Computed values

When the Co_Si defect in 3C-SiC (F-43m, #216) (net spin 1 μB at charge 0 and 2 μB at charge -1, in a metastable form at charge -1) is calculated with DD-r2SCAN (remark: such values missed their lab check), the vertical photoluminescence energy for electron capture at charge 0 is 0.73 eV, the E_opt (vertical), electron photoionization to the conduction band from charge -1 is 1.40 eV, the photon energy of vertical emission on hole capture at charge -1, if radiative is 1.20 eV and the E_abs for hole photoemission to the valence band from q = 0 (vertical) is 1.87 eV.
When the etch step (*Ge)(*Si)GeCl2 + H(g) → (*Si)GeHCl2 + *Ge• (H• breaking the Ge-Ge back bond; once the site has reacted with 1 Cl2) on Cl/Si0.5Ge0.5(100)-(2×1) at a coverage of one Cl on each dimer atom (at a site with one Ge that starts bonded to Cl at 2.18, Cl at 2.27, Si at 2.44 and Ge at 2.52 Å, whose 2.52 Å bond breaks, 1.22 nm² cell) is calculated with RPBE//r2SCAN+rVV10 (remark: r2SCAN+rVV10 missed its lab check on barriers; includes the strain of a crowded layer; one random arrangement of the alloy; other bonds change too; semilocal DFT tends to lower or remove radicals' barriers; the saddle may be that of another motion), the E_a (from the adsorbed state) is 0.21 eV, the ΔE‡ measured from the separated reactants is 0.28 eV, the back-reaction barrier is 1.69 eV and the overall reaction barrier, taken as the greatest climb from any state to one after it is 0.28 eV.
We ran HSE on a near-interface Ge vacancy in SiO2/Si0.75Ge0.25(110) (Si0.75Ge0.25 pseudomorphic to Si) (4.8 Å into the Si0.75Ge0.25 from interface 1, at a site bonded to 1 Ge + 3 Si) (remark: one site in one model; the defect moves or rebonds away from this site; its rebonding leaves an atom further out short of a bond) and found that its net spin moment of the cell at charge -4 is 0.00 Bohr magnetons and its shortest distance between neighboring atoms across the vacancy, Si-Ge, charge state -4 is 2.39 Å.
When B on Si's site next to S on O's site in alpha-quartz SiO2 (P3221) (charge +2, spin 1/2, about C1 symmetry, nucleus: B with 3 O at 1.32 to 1.52 Å, part of the defect, 3.53 Å from the atom with the most spin) is calculated with r2SCAN on HSE06 geometries, the ¹¹B quadrupolar coupling constant C_Q is 3.09 MHz and the spin density integrated over the atom's Voronoi cell is 0.000 electrons.